First-principles data

Q: What does transition-state theory on HSE06-D3(BJ)//r²SCAN+rVV10 with a ωB97M-V cluster correction give for the etch step (*O)3SiCl + Cl2(g) → (*O)2SiCl2 + *OCl (Cl2 breaking the Si-O back bond) on (101) surface of α-cristobalite SiO₂ with 4.9 chlorine atoms per square nanometer (1.63 nm² surface cell) (remark: r2SCAN+rVV10 missed its lab check on barriers; a lower path may exist)?
A: The common logarithm of the rate in s⁻¹ per empty site for crossing the barrier from the gas at 1 Torr and 25 °C is -55.2, the common logarithm of the rate in s⁻¹ per empty site for crossing the barrier from the gas at 1 Torr and 250 °C is -30.8, the common logarithm of the rate in s⁻¹ per empty site for crossing the barrier from the gas at 1 Torr and 600 °C is -17.6, the log10(k/s⁻¹) for barrier crossing from the adsorbed state at 25 °C is -49.8, the log10(k/s⁻¹) for barrier crossing from the adsorbed state at 250 °C is -23.6 and the log10(k/s⁻¹) for barrier crossing from the adsorbed state at 600 °C is -9.7.

Q: What does transition-state theory on r²SCAN+rVV10 give for the etch step Cl2(g) → Cl (on a further Ge) + Cl (on the site's own Ge and its neighbour Ge), with the surface's Ge-Ge and Ge-Ge parted (the first reaction of Cl2 near the Ge-Ge back bond of (*Ge)(*GeH)2GeCl) on Ge(110) capped by a monolayer of H, one on each topmost Ge (1.36 nm² surface cell) (remark: this method missed its lab check on barriers; another bond may react more easily)?
A: The log10 of the pseudo-first-order rate constant in s⁻¹ per free site, from the gas at 1 Torr and 25 °C is -3.4, the log10 of the pseudo-first-order rate constant in s⁻¹ per free site, from the gas at 1 Torr and 250 °C is -0.8, the log10 of the pseudo-first-order rate constant in s⁻¹ per free site, from the gas at 1 Torr and 600 °C is 0.8, the log10(k/s⁻¹) from the adsorbed state at 25 °C is 2.4, the log10(k/s⁻¹) from the adsorbed state at 250 °C is 6.7 and the log10(k/s⁻¹) from the adsorbed state at 600 °C is 9.0.